Computed values

Crystal	System	Theory	Work function [eV]
BeNi	(110)-oriented slab, thickness: approx. 11 Å	PBE+SOC	5.10